Computed values

| crystal | symmetry | method | result |
|---|---|---|---|
| Au1 La6 Pt5 | C2/m | DFT-r2SCAN | interband ε2 (0.5 eV) 8.0; interband ε2 (0.75 eV) 4.6; interband ε2 (1 eV) 11; interband ε2 (1.25 eV) 25; interband ε2 (1.5 eV) 36; interband ε2 (2 eV) 16 |
| F3 H1 Na2 O5 S1 Te1 | P2₁/c | r²SCAN with spin–orbit coupling | valence spin splitting 0.00 meV; valence spin splitting coefficient α 0.00 eV Å; conduction spin splitting 0.00 meV; conduction spin splitting coefficient α 0.00 eV Å |